Simulation summary

Compound; Case; Method; Remark; Share of the assigned vibration in the band [%]
α-cristobalite SiO2(101) surface with 4.9 single silanol groups per nm²; "band of the bend of OH bonded to La and Si (mixed with the antisymmetric Si-O stretch of O bonded to La and two Si; the highest in wavenumber of 3 such; one mode per cell) at the reacting site after the step La-O-H* + HfCl4 → La-O-HfCl3* + HCl (earlier: LaCp3 binds at O-H and loses Cp as CpH, then H2O replaces the grafted group's Cp with OH, releasing CpH (twice)), slab model with a cell area of 1.6 nm²"; r2SCAN+rVV10; the product may have lower forms; 44